| Crystal | Symmetry | System | Functional | Remark | Result |
|---|---|---|---|---|---|
| C40 CrSi2 | P6222 | Pt substituting for Si, 1 in 18 | r²SCAN+rVV10 | - | net spin magnetisation per cell 2 Bohr magnetons; maximum local spin moment 0.525 Bohr magnetons |
| RbKAuP | Ama2, no. 40 | Si_P, 1 in every 8 substituted | LDA | - | net spin magnetisation per cell 0.997 Bohr magnetons; maximum local spin moment 0.403 Bohr magnetons |
| BaTiAs2O8 | P-3, no. 147 | Cl_O (4-fold site), 1 in every 24 substituted | r2SCAN | - | net spin magnetisation per cell 1 Bohr magnetons; maximum local spin moment 0.258 Bohr magnetons |
| HfTi2SiO8 | Cmm2, no. 35 | vanadium at the Ti position (site 2 of 2), 1 in every 4 substituted | PBEsol | - | net spin magnetisation per cell 1 Bohr magnetons; maximum local spin moment 0.749 Bohr magnetons |
| kagome-staircase Ni3V2O8 | - | Nb_V, 1 in every 4 substituted | vdW-DF2 | - | net spin magnetisation per cell 12 Bohr magnetons; maximum local spin moment 1.529 Bohr magnetons |
| Ba2LaTaO6 | R-3, no. 148 | Y_Ta, 1 in every 4 substituted | r²SCAN+rVV10 | - | net spin magnetisation per cell 1.99 Bohr magnetons; maximum local spin moment 0.263 Bohr magnetons |
| PdCr2Te4 | I4_1/amd, no. 141 | neutral Te_Cr, cell size N_atoms = 28 | HSE03 | - | net spin magnetisation per cell 19.5 Bohr magnetons; maximum local spin moment 3.347 Bohr magnetons |
| tiemannite (HgSe) | - | Pt_Hg, 1 in every 16 substituted | MS0 | doubtful: the moment doesn't fit the electron count, so bands are partly filled on this k-mesh | net spin magnetisation per cell 0.942 Bohr magnetons; maximum local spin moment 0.330 Bohr magnetons |
| GaAl5Sb6 | Pmm2, no. 25 | neutral Ga_Sb (site 1 of 4), cell size N_atoms = 48 | HSE06 | doubtful | net spin magnetisation per cell 0.250 Bohr magnetons; maximum local spin moment 0.047 Bohr magnetons |
| hexagonal CdSe | - | Ti_Cd, doped with 5.56% titanium | LDA | doubtful: the moment doesn't fit the electron count, so bands are partly filled on this k-mesh | net spin magnetisation per cell 1.75 Bohr magnetons; maximum local spin moment 1.661 Bohr magnetons |
| LaCrP2O8 | P-3 | neutral H interstitial, 36-atom cell | PBEsol | - | net spin magnetisation per cell 10 Bohr magnetons; maximum local spin moment 2.969 Bohr magnetons |
| double perovskite CrMn2SbO6 | - | neutral V_Sb, cell size N_atoms = 40 | SOGGA11 | not the ground state | net spin magnetisation per cell 47 Bohr magnetons; maximum local spin moment 4.443 Bohr magnetons |
| Sr3AsClBr2 | P4/mmm, no. 123 | S_Br, 1 in every 8 substituted | r2SCAN | doubtful | net spin magnetisation per cell 0.424 Bohr magnetons; maximum local spin moment 0.040 Bohr magnetons |
| SrAl2P2 | P6_3/mmc, no. 194 | neutral V_P, cell size N_atoms = 40 | AM05 | doubtful: the moment doesn't fit the electron count, so bands are partly filled on this k-mesh | net spin magnetisation per cell 0.550 Bohr magnetons; maximum local spin moment 0.073 Bohr magnetons |
| NaAlPH | P6_3mc, no. 186 | neutral Cu_i, cell size N_atoms = 72 | PBEsol+D3(BJ) | doubtful | net spin magnetisation per cell 0.003 Bohr magnetons; maximum local spin moment 0.000 Bohr magnetons |
| BS2 | No. 14 | Zn substituting for B (site 2 of 2), 1 of 8 replaced | r²SCAN+D3(BJ) | - | net spin magnetisation per cell 1 Bohr magnetons; maximum local spin moment 0.259 Bohr magnetons |
| α-PbO2-type GeO2 | Pbcn, no. 60 | Ru_Ge, 1 in every 8 substituted | PBEsol | - | net spin magnetisation per cell 2 Bohr magnetons; maximum local spin moment 1.128 Bohr magnetons |
| Bi2OSF2 | Pmc2_1, no. 26 | Sn_Bi (7-fold site), 1 in every 8 substituted | LDA | - | net spin magnetisation per cell 1 Bohr magnetons; maximum local spin moment 0.548 Bohr magnetons |
| RuSi4P4 | P1, no. 1 | Pb_P (site 2 of 4), 1 in every 16 substituted | AK13 | - | net spin magnetisation per cell 0.999 Bohr magnetons; maximum local spin moment 0.197 Bohr magnetons |
| TlMo2O2Cl7 | P-1 | Sc substituting for Mo (5-fold site), 1 in 8 | PBEsol | - | net spin magnetisation per cell 5 Bohr magnetons |
| double perovskite Ca2FeSbO6 | - | neutral Fe_Ca, cell size N_atoms = 40 | GAM | not the ground state | net spin magnetisation per cell 24 Bohr magnetons; maximum local spin moment 4.014 Bohr magnetons |
| Bi2Sb2S3Te3 | - | Cd_Bi in a sheet, 1 in every 4 substituted | PBEsol | doubtful: the moment doesn't fit the electron count, so bands are partly filled on this k-mesh | net spin magnetisation per cell 0.522 Bohr magnetons; maximum local spin moment 0.065 Bohr magnetons |
| InAl3P2As2 | P3m1, no. 156 | S_P (next to 1 Al and 3 In), 1 in every 18 substituted | HSE06 | doubtful | net spin magnetisation per cell 1 Bohr magnetons |
| MnB2TiO6 | R-3, no. 148 | neutral Li_i, cell size N_atoms = 40 | PBEsol | - | net spin magnetisation per cell 21 Bohr magnetons; maximum local spin moment 4.212 Bohr magnetons |